| crystal | space group | system | theory | diffusion energy barrier [eV] |
|---|---|---|---|---|
| Ag3PS4 | Pmn21 | silver diffusion via vacancies, ion charge: 1, path: the easiest | r2SCAN on a learned potential's paths | 0.31 |